Calculated properties

According to HISS, C on Si's site next to Zn on Si's site in diamond cubic Si (Fd-3m) (net spin 1 μB at charge -1 and 0 μB at charge -2) (remark: such values missed their lab check) has a vertical emission energy if radiative (electron capture at charge -1) of 0.33 eV, a vertical photoionization energy (electron release from charge -2) of 0.76 eV, a vertical emission energy if radiative (hole capture at charge -2) of 0.67 eV and a vertical photoionization energy (hole release from charge -1) of 1.10 eV.

At the HSE06 on r2SCAN geometries level, a recoil event initiated on the oxygen sublattice of silica (α-quartz structure, bonded to 2 Si, 180-atom cell at 0 K, kicked about 3° off [0001], 68° from pointing at a bonded neighbour, on a line that passes 1.2 Å from the O atom 3.0 Å ahead, one trajectory after a recoil of 14.3 eV) (remark: not checked against measurements) shows a potential energy over the perfect crystal's (at the trajectory's highest frame) of 12.14 eV.

At the r2SCAN-D4//ωB97X-D3(BJ) level, gas-phase CH<sub>3</sub>CH<sub>2</sub>I oxidative addition at the rhodium center of [Rh(acac)(CO)] affording [Rh(C<sub>2</sub>H<sub>5</sub>)(acac)I(CO)] (acac: acetylacetonate) (remark: the same calculation in ωB97M-V missed its lab check on transition metals' reaction enthalpies) shows a reaction enthalpy at 298 K of -192.7 kJ/mol.

According to RPBE on r2SCAN geometries, Li in solid solution in cobalt disilicide (Fm-3m) (rich limits set by the pure elements or spontaneous vacancies, ignoring other compounds) (remark: the same calculation in r2SCAN missed its lab check; this route is in doubt) has an equilibrium activation energy of diffusion by Si vacancies, from its most stable site (Co-rich) of 3.53 eV and an equilibrium activation energy of diffusion by Si vacancies, from its most stable site (Si-rich) of 4.76 eV.

According to rev-vdW-DF2, the transformation of surface-bound Cp into surface-bound CHCHCHCHCH on Ir(111) (remark: not checked against measurements) has a reaction energy (each species adsorbed separately) of 0.11 eV.

According to HSE, In_BV_N centre in freestanding single-layer hexagonal BN (remark: such sites, shapes and spins missed their lab check) has a net spin moment (charge -1) of 0.0 μB, a distance from the In atom to its nearest neighbour, N (charge -1) of 2.18 Å and a Bader charge of the In atom (charge -1) of 0.63 e.

According to harmonic transition-state theory on RPBE//rev-vdW-DF2, the reaction AlH3(N(CH3)3)* → AlH2(N(CH3)3)* + H* on Al/Sc-terminated Al3Sc(111) precovered with 6.9 Cl per nm² (1.16 nm² cell) (remark: an adsorbed state may be short-lived; it may split as it lands; may be too fast, as any rise to the separated fragments isn't counted) has a log10 of the forward rate constant in s⁻¹ (200 °C) of 10.4, a log10 of the forward rate constant in s⁻¹ (300 °C) of 10.9 and a log10 of the forward rate constant in s⁻¹ (400 °C) of 11.2.

According to r2SCAN ΔSCF on r2SCAN+rVV10 geometries, a surface O atom (bonded to 3 Hf, and to Si of the adsorbate; 1.1 Å below the adsorbate-free surface's top heavy atom) beside the adsorbed product of the step O-H* + Si2Cl6 → O-Si(SiCl3)Cl2* + HCl (SiCl3 = trichlorosilyl) on hydroxylated monoclinic HfO<sub>2</sub>(-111) surface (2.3 terminal OH/nm², 2.3 bridging OH/nm²) (coverage 0.76 per nm²) (remark: its lab check passed, but had no case like this; the product may have lower forms) has a core-level O 1s binding energy (from the vacuum level of the adsorbate-free surface, calibrated to one measured line) of 535.83 eV, a core-level O 1s binding-energy shift (relative to the substrate's own line) of 0.62 eV, an initial-state part of the O 1s shift (relative to the substrate's own line) of 0.33 eV and a final-state (screening) part of the O 1s shift (relative to the substrate's own line) of 0.29 eV.

At the rev-vdW-DF2 level, Sn(iPr)(NMe2)3 adsorbed on bare Cu(111) (coverage 0.67 per nm², intact) (remark: the same calculation in r2SCAN+rVV10 missed its lab check; partly dissociated, with a bond stretched by over 18%; at best metastable, as a reacted form is lower in r2SCAN+rVV10) shows an adsorption energy (negative if bound) of -1.77 eV.

At the transition-state theory on ωB97M-V//PBE0-D3(BJ) level, the gas-phase reaction Rh(C5Me5)(CO)2 + NH3 → Rh(NH2)(CO)2 + C5Me5H (remark: not checked against measurements; the saddle lies below the separated products; the barrier from the reactants' complex may be much higher) shows a log10 of the rate per molecule in s⁻¹ under 100 Pa of the co-reactant (200 °C) of -14.7, a log10 of the rate per molecule in s⁻¹ under 100 Pa of the co-reactant (300 °C) of -11.8 and a log10 of the rate per molecule in s⁻¹ under 100 Pa of the co-reactant (400 °C) of -9.8.

According to r2SCAN+rVV10, a fully strained (unrelaxed in-plane) epitaxial Ag layer on Ir(100) has a biaxial misfit strain (positive if stretched) (against its own fcc (100)) of -6.0 %.

At the RPBE level, a regular As-As bond near the interface of Al2O3 on As-terminated In0.5Ga0.5As(001) (1.2 Å into the In0.5Ga0.5As from interface 1, the upper As-terminated (001) face of In0.5Ga0.5As against Al2O3, total charge 0, reaction: among the atoms of As-As + H2, a step that breaks As-As and H-H and forms As-H and As-H) (remark: one path at one site in one model; not checked against measurements) shows a reaction energy (final less initial state) of 0.41 eV.

According to rev-vdW-DF2, the dissociation of adsorbed SiBr<sub>3</sub>Cl into adsorbed SiBr<sub>3</sub> and Cl on Si/Ti-terminated C54 TiSi<sub>2</sub>(131) (a < b < c setting) (remark: this method missed its lab check; it probably has a faster way to split; only an estimate, as no saddle converged; a reactant or product has no intact minimum) has an energy of the transition state relative to the gas-phase reactant of -1.10 eV.

At the r²SCAN level, a zirconium interstitial in zirconium monosilicide (Cmcm) (remark: not checked against measurements; its lowest form is Zr on Si's site plus Si interstitial; a lower path may exist) shows a migration volume (along c) of -3.1 Å³, a Vineyard attempt frequency (along c) of 17 THz and a magnitude of the saddle's imaginary frequency (along c) of 3.1 THz.

At the HSE06 on r2SCAN geometries level, an O atom (bonded to 2 Ga and 1 Zn; 3.82 Å from the defect) at an O vacancy (charge 0; the missing O was bonded to 2 Ga and 1 Zn; nearest metals Ga at 1.6 Å, Ga at 1.6 Å, Zn at 2.0 Å, Zn at 3.8 Å and In at 3.8 Å) in amorphous InGaZnO4 (remark: such values missed their lab check; a learned potential made the glass) shows a quadrupole coupling C_Q of ¹⁷O of 4.32 MHz.

According to harmonic transition-state theory on optB88-vdW//rev-vdW-DF2, SiHF<sub>2</sub>* → SiF<sub>2</sub>* + H* on the Si-terminated NiSi<sub>2</sub>(111) surface (remark: the same calculation in rev-vdW-DF2 missed its lab check on barriers) has a log10 of the forward rate constant in s⁻¹ (200 °C) of 2.6, a log10 of the forward rate constant in s⁻¹ (300 °C) of 4.3, a log10 of the forward rate constant in s⁻¹ (400 °C) of 5.5 and a log10 of the backward rate constant in s⁻¹ (300 °C, per site at unit coverages) of 6.6.

At the optB88-vdW//rev-vdW-DF2 level, the reaction tmm* → CH2C(CH)CH2* + H* on Mo(111) (tmm: trimethylenemethane) (remark: not checked against measurements) shows a reaction energy (each species adsorbed separately) of 0.08 eV.

According to CCSD(T)//PBE0-D3(BJ), the gas-phase reaction SnBr4 → SnBr3 + Br has a bond dissociation enthalpy at 298 K of 289.8 kJ/mol.

According to r²SCAN, an In atom (bonded to 5 O; 2.87 Å from the defect) at interstitial H (charge -1; as H on metal; nearest metals In at 2.0 Å, In at 2.0 Å, Zn at 2.8 Å, In at 2.9 Å and In at 3.8 Å) in a-InZnO (In:Zn = 1:1) (remark: not checked against measurements; a learned potential made the glass; usually not the lowest form at this charge; without the cell's charged background, about 0.2 eV higher per unit of positive charge; with the core hole its sign may differ) has an initial-state In 1s binding-energy shift (relative to its element's mean in the defect-free film) of 0.05 eV and an initial-state In 1s binding-energy shift (relative to the same atom without the defect) of 0.12 eV.

According to r2SCAN+rVV10, one Ni atom on free-standing graphene with a single C vacancy, at 2% biaxial tension (remark: not checked against measurements; leaving the opening costs more) has a barrier to pass through the sheet from where it lands of 1.55 eV.

At the LAK on r2SCAN geometries level, bulk SiGe (F-43m) in which 3.12% of the silicon sites are occupied by thallium (impurity density 7.3×10²⁰ cm⁻³) (ordered alloy, periodic array of neutral dopants, at the undoped r2SCAN lattice, no spin-orbit coupling) (remark: not checked against measurements) shows a spectral weight kept by the unfolded band (at the Fermi surface) of 65 %, a share of the band on Tl (at the Fermi surface) of 10 % and a share of the band on the replaced atom before doping (at the Fermi surface) of 1.3 %.

According to DD-RSH-CAM, Ta on Zn's site in zinc-blende ZnSe (F-43m) has an emission width at 300 K (electron capture at charge +2) of 0.32 eV.

According to DFT-LDA, GaN, layered hexagonal, buckling suppressed by constraint, In dopant on 41.7% of cation sites (stress-free, one quasi-random Ga28In20N48 cell) (remark: not checked against measurements) has a lattice constant a of 3.449 Å and a lattice constant c of 4.804 Å.

At the r²SCAN level, the tin–fluorine complex (Sn<sub>Ga</sub>–F<sub>i</sub>) in wurtzite gallium nitride (P6<sub>3</sub>mc) (charge 0) shows a Bader charge of N (mean over 3 atoms 2.0 Å from the defect's centre) of -1.60 e, a Bader charge of Ga (mean over 2 atoms 2.5 Å from the defect's centre) of 1.69 e, a Bader charge of Ga (one atom 2.7 Å from the defect's centre) of 1.61 e, a Bader charge of Ga (one atom 2.8 Å from the defect's centre) of 1.61 e, a Bader charge of N (mean over 3 atoms 3.0 Å from the defect's centre) of -1.59 e and a Bader charge of N (one atom 3.1 Å from the defect's centre) of -1.60 e.